{"compound": "amorphous In-Ga-Zn-O (In:Ga:Zn = 1:3:6)", "system": "Zn atom (bonded to 4 O; 2.74 Å from the defect) at an O vacancy holding two H (charge +2; as one H on metal and a hydroxyl; the missing O was bonded to 2 Ga and 1 Zn; nearest metals Ga at 1.8 Å, Ga at 1.9 Å, Zn at 2.6 Å, Zn at 3.2 Å and Ga at 3.4 Å)", "method": "r2SCAN", "remark": "not checked against measurements; a learned potential made the glass; without the cell's charged background, about 0.2 eV higher per unit of positive charge; with the core hole its sign may differ", "initial-state Zn 1s core-level binding energy shift relative to the Zn average in the defect-free film [eV]": 0.01, "initial-state chemical shift of the Zn 1s XPS binding energy from the same atom's defect-free value [eV]": 0.28}
{"compound": "amorphous TiSi2O6", "system": "one triplet O2 molecule, at one cell's lowest site, centred 3.09 Å from the nearest atom of the undisturbed glass, closest contact O to O 3.04 Å", "method": "rev-vdW-DF2 on r2SCAN+rVV10 geometries", "remark": "not checked against measurements; a learned potential made the glass; the search can miss sites where the gas takes an electron or reacts", "E(host + dissolved gas) − E(host) − E(free gas) [eV]": -0.27}
{"compound": "amorphous gallium-zinc oxide (1:1 Ga:Zn)", "system": "O atom (bonded to 1 Ga and 2 Zn; 2.75 Å from the defect) at an O vacancy (charge +2; the missing O was bonded to 1 Ga and 2 Zn; nearest metals Zn at 1.9 Å, Ga at 2.4 Å, Zn at 2.4 Å, Ga at 2.7 Å and Zn at 2.8 Å)", "method": "r2SCAN", "remark": "not checked against measurements; a learned potential made the glass; without the cell's charged background, about 0.2 eV higher per unit of positive charge; with the core hole its sign may differ", "initial-state O 1s core-level binding energy shift relative to the O average in the defect-free film [eV]": -0.15, "initial-state chemical shift of the O 1s XPS binding energy from the same atom's defect-free value [eV]": 0.35}
{"compound": "ZB InP", "system": "(S(P) + V(P)) complex, charge +1, spin 1/2, about C1 symmetry, nucleus: In with 3 P at 2.56 to 2.62 Å and 1 In at 3.23 Å, 4.08 Å from the atom with the most spin", "method": "HSE06", "remark": "this charge is never the stable one; the isotropic part lacks core polarization", "principal ¹¹⁵In hyperfine coupling constant of smallest magnitude [MHz]": 950, "intermediate-magnitude principal value of the ¹¹⁵In hyperfine tensor [MHz]": 958, "¹¹⁵In hyperfine A-tensor eigenvalue with the largest absolute value [MHz]": 1072}
{"compound": "h-BN", "system": "(O(N) + O(N)) complex, at the measured lattice, charge +1, spin 1/2, about Cs symmetry, nucleus: N with 3 B at 1.45 Å, 3.9 Å from the atom with the most spin, mean of 2 alike", "method": "HSE06", "smallest-magnitude principal value of the ¹⁴N hyperfine tensor [MHz]": 0.44, "intermediate-magnitude principal value of the ¹⁴N hyperfine tensor [MHz]": 0.45, "largest-magnitude principal component of the nitrogen-14 hyperfine interaction [MHz]": 0.94, "core-polarization contribution to the ¹⁴N isotropic hyperfine coupling constant [MHz]": -0.03}
{"compound": "Pt at the Σ11 (113)[1-10] symmetric tilt grain boundary in fcc Ir", "system": "one solute atom per 0.86 nm²", "method": "RPBE", "remark": "only its sign in r2SCAN was checked against measurements", "Rice-Wang strengthening energy per solute atom (positive = strengthening, negative = embrittling), solute in its most stable site on either fracture surface [eV]": -0.59}
{"compound": "a-InGaZnO4 cooled at a rate of 3 × 10¹² K/s", "system": "O atom (bonded to 1 In, 1 Ga and 2 Zn; 3.06 Å from the defect) at interstitial H (charge +1; as a hydroxyl; nearest metals Ga at 2.5 Å, In at 2.7 Å, Ga at 2.9 Å, In at 3.1 Å and Zn at 3.1 Å)", "method": "r2SCAN", "remark": "such values missed their lab check; a learned potential made the glass", "C_Q (e²qQ/h) of ¹⁷O [MHz]": -2.40, "EFG asymmetry parameter η": 0.54}
{"compound": "IrAl3", "space_group": "P63/mmc", "system": "Na3As-type structure, in shear on (01-10) along [2-1-10], other stresses relaxed", "method": "RPBE", "true shear stress τ at γ = 1.4% [GPa]": 0.30, "true shear stress τ at γ = 3.5% [GPa]": 0.89, "true shear stress τ at γ = 7% [GPa]": 2.20, "true shear stress τ at γ = 10.5% [GPa]": 3.31, "true shear stress τ at γ = 14% [GPa]": 5.01, "true shear stress τ at γ = 17.5% [GPa]": 6.77}
{"compound": "cubic Y2O3", "system": "(Al(Y) + V(O)) complex, charge +2, on the Y site with 6 O at 2.25 to 2.33 Å, atom: Y with 5 O at 2.15 to 2.30 Å, 2.4 Å from the defect", "method": "HSE06 ΔSCF on r2SCAN geometries", "remark": "such values missed their lab check, which had only other elements", "Y 3d XPS chemical shift vs. the equivalent site in the defect-free crystal [eV]": 0.87, "ΔEB(Y 3d) relative to the perfect-crystal Y site average [eV]": 0.84}
{"compound": "the aqueous cleavage of the Sn-O bond of Sn(OH)3-OZn(OH)(H2O)2 (a cluster model of an oxide of In, Ga, Zn or Sn, such as IGZO or ITO) by HF with H3O⁺", "system": "3 further explicit waters, etchant at 1 mol/L, its parts already together, a path on which the metal first binds the new group", "method": "LC-ωPBE-D3(BJ)/SMD//B3LYP-D4", "remark": "this method missed its lab check; the metal has fewer neighbors than in many solids, so may react far more easily than its film; the metal may hold too few waters; ωB97M-V's barriers on metals are below measured ones; forms with a further bridge, which can be much lower, were left out", "lg(k/s⁻¹) per bond from Eyring theory at 25 °C and c(preassociated etchant) = 1 mol/L": 6.8}
{"compound": "amorphous In-Ga-Zn-O (In:Ga:Zn = 1:2:1)", "system": "In atom (bonded to 6 O; to 5 O without the defect; 3.02 Å from the defect) at interstitial H (charge -1; as a hydroxyl; nearest metals Ga at 2.5 Å, In at 2.7 Å, In at 3.0 Å, Ga at 3.1 Å and Zn at 3.1 Å)", "method": "HSE06 on r2SCAN geometries", "remark": "such values missed their lab check, which had only other elements; a learned potential made the glass; it may ionize in a larger cell; metals trap two of the electrons, and in HSE06 such forms are almost never as stable as charge +1", "¹¹⁵In nuclear quadrupole coupling constant (C_Q) [MHz]": -320}
{"compound": "amorphous In-Ga-Zn-O (In:Ga:Zn = 3:2:1)", "system": "Ga atom (with a share of the trapped electrons; neighbours O at 1.88, 1.90 and 1.91 Å; nearest metal In at 2.68 Å; 1.76 Å from the defect) at an O vacancy (charge 0; the missing O was bonded to 1 In, 2 Ga and 1 Zn; nearest metals Ga at 1.8 Å, In at 1.8 Å, Zn at 2.5 Å, Ga at 2.5 Å and Ga at 3.5 Å)", "method": "HSE06 on r2SCAN geometries", "remark": "such values missed their lab check; a learned potential made the glass", "C_Q(⁷¹Ga) [MHz]": -14.8, "EFG asymmetry parameter η": 0.39}
{"compound": "reaction 1/2 [RuCl2(CO)3]2(g) + Zn(C2H5)2(g) → Ru(s) + ZnCl2(g) + C2H4(g) + C2H6(g) + 3 CO(g)", "method": "ωB97M(2) with measured sublimation enthalpies", "remark": "the same calculation in ωB97M-V missed its lab check", "reaction enthalpy at 298 K [eV]": 0.95}
{"compound": "zinc blende AlN co-doped with 16.7% B and 16.7% Lu on the cation sites", "system": "stress-free, one quasi-random Al32B8Lu8N48 cell", "method": "r2SCAN", "remark": "not checked against measurements", "unit-cell dimension a [Å]": 4.407}
{"compound": "tungsten carbide WC", "space_group": "P-6m2", "system": "one Ar atom captured by the C monovacancy", "method": "r2SCAN+rVV10 on rescaled r2SCAN geometries", "remark": "not checked against measurements; the small cell strains the interstitial, raising its energy", "log₁₀ cv for 50% Ar trapping at 100 °C (cv in vacancies per host atom)": -107.5, "log₁₀ cv for 50% Ar trapping at 400 °C (cv in vacancies per host atom)": -59.3, "log₁₀ cv for 50% Ar trapping at 800 °C (cv in vacancies per host atom)": -36.9}
{"compound": "perovskite-type KTaO3", "system": "(110) film at +2% biaxial strain, space group Cmm2, pseudocubic axes a ≤ b", "method": "PBEsol on r2SCAN+rVV10 geometries", "remark": "this method missed its lab check", "electronic dielectric constant along a": 5.39, "bb component of the electronic dielectric tensor": 5.39, "ε^∞_cc": 5.02}
{"compound": "amorphous Ga-Zn oxide (Ga:Zn = 2:1)", "system": "O atom (bonded to 2 Ga and 1 Zn; 3.24 Å from the defect) at an O vacancy with one H 2.6 Å away (charge -1; as H on metal; the missing O was bonded to 3 Ga; the metals nearest to the vacant site are Ga at 1.4 Å, Ga at 1.6 Å, Ga at 2.2 Å, Ga at 3.4 Å and Zn at 3.4 Å)", "method": "r2SCAN", "remark": "not checked against measurements; a learned potential made the glass; metals trap two of the electrons; without the cell's charged background, about 0.2 eV higher per unit of positive charge; with the core hole its sign may differ", "initial-state O 1s core-level binding energy shift relative to the O average in the defect-free film [eV]": -0.23, "initial-state chemical shift of the O 1s XPS binding energy from the same atom's defect-free value [eV]": -0.23}
{"compound": "(110) face of zinc-blende ZnS covered with one H2S per outermost zinc atom, with one in three molecules dissociated into SH and H", "system": "band of the torsion of SH bonded to Zn (mixed with the torsion of SH2 bonded to Zn; one mode per cell) at the reacting site before the step S-H* + HfCl4 → S-HfCl3* + HCl, 1.2 nm² cell", "method": "rev-vdW-DF2", "remark": "not checked against measurements; less sure, as it couples to atoms that were held", "infrared intensity per cell for polarization perpendicular to the surface [km/mol]": 0.1}
{"compound": "amorphous In-Ga oxide (In:Ga = 1:1)", "system": "Ga atom (bonded to 5 O; 2.35 Å from the defect) at interstitial H (charge -1; as a hydroxyl; nearest metals Ga at 2.3 Å, Ga at 2.5 Å, In at 2.6 Å, Ga at 2.6 Å and In at 2.9 Å)", "method": "r2SCAN", "remark": "not checked against measurements; a learned potential made the glass; metals trap two of the electrons, and in HSE06 such forms are almost never as stable as charge +1; includes a lasting rearrangement of the glass; without the cell's charged background, about 0.2 eV higher per unit of positive charge; with the core hole its sign may differ", "initial-state Ga 1s core-level binding energy shift relative to the Ga average in the defect-free film [eV]": -0.27, "initial-state chemical shift of the Ga 1s XPS binding energy from the same atom's defect-free value [eV]": -0.05}
{"compound": "wurtzite ZnO", "space_group": "P63mc", "system": "vanadium (V, which isn't a vacancy) on Zn's site, charge +1, spin 1, about C3v symmetry, nucleus: O with 4 Zn at 1.96 to 1.98 Å, 3.8 Å from the atom with the most spin, mean of 6 alike", "method": "HSE06", "isotropic ¹⁷O hyperfine constant A_iso [MHz]": -0.20, "¹⁷O anisotropic HFCC A_aniso (A∥ = A_iso + 2A_aniso) [MHz]": -0.18, "nuclear quadrupole coupling constant of ¹⁷O [MHz]": -0.13, "EFG asymmetry parameter η": 0.70, "net spin within the atom's Voronoi cell [electrons]": 0.000}
{"compound": "F-doped rutile GeO2 (P42/mnm) with 1.04% of the O sites substituted (7.5×10²⁰ cm⁻³)", "system": "periodic array of neutral dopants, at the undoped r2SCAN lattice, no spin-orbit coupling", "method": "r2SCAN", "remark": "the same calculation in HSE06 missed its lab check", "calculated bandgap shift upon doping, measured between the host-like band edges [eV]": -0.040}
{"compound": "tantalum nitride TaN", "space_group": "Fm-3m", "system": "(110) cleavage, cut between atomic planes 1.55 Å apart, with Ta and N outermost on both sides", "method": "r2SCAN", "remark": "in r2SCAN the structure is unstable, or nearly so, even before it's strained; r2SCAN probably overstates the clean faces' magnetism", "tensile stress across the cleavage plane when rigidly opened by 0.15 Å [GPa]": 23.0, "tensile stress across the cleavage plane when rigidly opened by 0.3 Å [GPa]": 34.5, "tensile stress across the cleavage plane when rigidly opened by 0.45 Å [GPa]": 38.1, "tensile stress across the cleavage plane when rigidly opened by 0.49 Å [GPa]": 38.2, "tensile stress across the cleavage plane when rigidly opened by 0.6 Å [GPa]": 37.3, "tensile stress across the cleavage plane when rigidly opened by 0.8 Å [GPa]": 31.9}
{"compound": "α-cristobalite SiO2(101) surface with 2.4 OSi(CH3)3 and 2.4 OH groups per nm²", "system": "O atom (in a molecule with no bond to the surface; bonded to C; accepting an H bond from O) of intact adsorbed benzaldehyde, coverage 0.61 per nm²", "method": "PBEsol ΔSCF on r2SCAN+rVV10 geometries", "remark": "not checked against measurements; one of several forms of this termination; at best metastable, as a reacted form is lower", "core-level O 1s binding-energy shift (relative to O bonded to C in gaseous benzaldehyde) [eV]": -0.34}
{"compound": "hafnium zirconium oxide HfZrO4", "space_group": "Pc", "system": "(C(O) + V(O)) complex, polar orthorhombic phase, Hf and Zr in alternate (001) planes, charge +3, at a 3-fold site of O, C1 symmetry, atom: the defect's C, with 1 O, 2 Hf and 1 Zr as neighbours", "method": "r2SCAN", "ωE (stiffest axis, all other atoms clamped) [1/cm]": 853, "Einstein-oscillator wavenumber ν̃_E for one atom vibrating along its second-stiffest axis in an otherwise rigid lattice [1/cm]": 532, "Einstein-oscillator wavenumber ν̃_E for one atom vibrating along its axis of smallest force constant in an otherwise rigid lattice [1/cm]": 383}
{"compound": "osmium silicide OsSi", "space_group": "Pm-3m", "system": "freestanding (110) thin film (t = 0.83 nm), 4 atomic layers, 300 K, current along [001]", "method": "RPBE on rescaled r2SCAN geometries", "remark": "not checked against measurements", "ballistic Landauer conductance per width [G₀/nm]": 8.12, "Sharvin conductance per unit cross section GSh/A [×10¹⁵ S/m²]": 0.749, "ballistic conductance per unit area normalised by its bulk value": 1.64, "conductivity normalised by its bulk value at the same constant τ": 0.959}
{"compound": "single B atom on suspended monolayer h-BN with a tetravacancy formed by removing one N and its three nearest neighbours, its 6 edge atoms substituted by O", "system": "at the transition state for passing through", "method": "RPBE-D3(0) on r2SCAN+rVV10 geometries", "remark": "the top is that of leaving the landing site, not of the opening itself; changing places with one of the sheet's atoms may be far easier", "total spin magnetic moment [μ_B]": 1}
{"compound": "splitting of surface-bound HCOOH into surface-bound COOH and one hydrogen adatom on rhodium (111) precovered with methylcyclopentadienyl at an areal density of 1.9 nm⁻²", "system": "1.57 nm² cell", "method": "r2SCAN+rVV10//rev-vdW-DF2", "remark": "the same calculation in rev-vdW-DF2 missed its lab check on clean surfaces' barriers; any barrier to entering the layer is left out; the slab's lower magnetic state isn't used", "Ea,app (from the gas-phase reactant) [eV]": -0.48}
{"compound": "Al(CH3)3* → Al(CH3)2* + CH3* on Br-precovered, Al-terminated Al3Ta(110) (7.2 Br/nm²)", "system": "1.4 nm² cell", "method": "harmonic transition-state theory on r2SCAN+rVV10//rev-vdW-DF2", "remark": "the same calculation in rev-vdW-DF2 missed its lab check on clean surfaces' barriers; the layer has a lower arrangement that the search missed; the surface itself rearranges; counts from the reactant's rearranged layer; may include a further rebuilding of the surface; any barrier to entering the layer is left out", "base-10 logarithm of the reaction probability per incident gas molecule at 300 °C, if not blocked by the layer": -6.0}
{"compound": "amorphous SiOC (9 at.% C, no H, modeled as Si42C10O64)", "system": "reaction Si-O + HBr → Si-Br + H-O of one molecule with one Si-O bond, at one 1.63 Å bond picked as typical, with the attacked Si bonded to 4 O, and the leaving O to 2 Si at an angle of 134° to the bond", "method": "r2SCAN+rVV10", "remark": "the glass is a bond-switching model; the attacked bond doesn't fully break", "ZPE correction to the barrier measured from the separated reactants (free gas and empty glass) [eV]": 0.10, "change in zero-point energy on reaction (from the free molecule and the empty glass) [eV]": 0.15}
{"compound": "wurtzite GaN", "system": "(Ge(Ga) + V(Ga)) complex, net spin 3 μB at charge +1 and 2 μB at charge 0", "method": "r2SCAN", "remark": "the spin is unsure; this method missed its lab check", "ε(+/0) − Ev [eV]": 0.44, "Ec − ε(+/0) [eV]": 1.92}
{"compound": "amorphous In-Ga-Zn-O (In:Ga:Zn = 3:1:1)", "system": "O atom (bonded to 3 In and 1 Zn; 2.89 Å from the defect) at an O vacancy holding two H (charge +2; as one H on metal and a hydroxyl; the missing O was bonded to 2 In and 1 Ga; nearest metals Ga at 1.7 Å, In at 2.3 Å, In at 2.9 Å, In at 3.3 Å and Zn at 3.4 Å)", "method": "r2SCAN", "remark": "not checked against measurements; a learned potential made the glass; includes a lasting rearrangement of the glass; without the cell's charged background, about 0.2 eV higher per unit of positive charge; with the core hole its sign may differ", "initial-state O 1s core-level binding energy shift relative to the O average in the defect-free film [eV]": 0.50, "initial-state chemical shift of the O 1s XPS binding energy from the same atom's defect-free value [eV]": 0.55}
{"compound": "Nb(110) surface carrying 13.0 adsorbed iodine atoms per nm², with no termination before adsorption", "system": "0.92 nm² cell", "method": "r2SCAN+rVV10", "remark": "a rebuilt layer, which a real surface needn't reach", "mean Bader charge before modification of surface Nb bonded to 1 I of the added atoms [e]": 0.00, "average Bader charge on surface Nb atoms with 1 added I, after surface modification [e]": 0.11, "mean Nb–Nb back-bond length before modification, for back bonds that stay intact, surface Nb bonded to 1 of the added I [Å]": 2.837, "mean d(Nb–Nb) of intact back bonds, post-modification, surface Nb with 1 added I [Å]": 2.845}